First-principles data

- dried amorphous SiO2 surface with strained, exposed Si and a free OH density of 1.4 nm⁻², B atom (bonded to 3 F, and to O of the surface) of intact adsorbed BF3, coverage 0.69 × 10¹⁴ cm⁻²: r²SCAN+rVV10 (remark: one small patch, and a learned potential made the glass; the surface is metastable, as it has a lower form; at best metastable, as a reacted form is lower) length of the shortest boron–fluorine bond 1.37 angstrom, largest bonded B–F distance 1.38 angstrom, B–O bond length to the surface 1.58 angstrom, height relative to the topmost heavy atom of the surface before adsorption -0.1 angstrom
- a-InGaZnO4 (6.9 OH/nm²), B atom (bonded to 3 F, and to O of the surface) of intact adsorbed BF3, coverage 0.86 × 10¹⁴ cm⁻²: r²SCAN+rVV10 (remark: one small patch, and a learned potential made the glass; the surface is metastable, as it has a lower form; partly dissociated, with a bond stretched by over 18%; a bond of the surface opens) length of the shortest boron–fluorine bond 1.37 angstrom, largest bonded B–F distance 1.58 angstrom, B–O bond length to the surface 1.42 angstrom, height relative to the topmost heavy atom of the surface before adsorption 0.8 angstrom
- (111) surface of iridium with 25% of its fcc hollows occupied by oxygen in a 2×2 superstructure, B atom (bonded to 3 F, and to O of the surface) of intact adsorbed BF3, coverage 0.98 × 10¹⁴ cm⁻²: r²SCAN+rVV10 (remark: a bond of the surface opens) length of the shortest boron–fluorine bond 1.35 angstrom, largest bonded B–F distance 1.52 angstrom, B–O bond length to the surface 1.50 angstrom, height relative to the topmost heavy atom of the surface before adsorption 1.5 angstrom
- a-Si3N4 with 4.3 NH2 sites and 4.3 NH sites per nm² of surface, B atom (bonded to 3 F, and to N of the surface) of intact adsorbed BF3, coverage 0.86 × 10¹⁴ cm⁻²: r²SCAN+rVV10 (remark: one small patch, and a learned potential made the glass; the surface is metastable, as it has a lower form) length of the shortest boron–fluorine bond 1.38 angstrom, largest bonded B–F distance 1.39 angstrom, B–N bond length to the surface 1.63 angstrom, height relative to the topmost heavy atom of the surface before adsorption 0.0 angstrom